Simulation summary

DFT-PBE run on WMoAl10 (P312, trigonal), +2% biaxial strain in the (0001) plane finished: V/N = 15.9 Å³/atom
PET-OMAD-S (machine-learned potential) run on LuMgAlC2 (P-4m2, tetragonal) (remark: without LO-TO splitting) finished: highest phonon wavenumber at q = 0 (without LO–TO splitting) = 643 cm^-1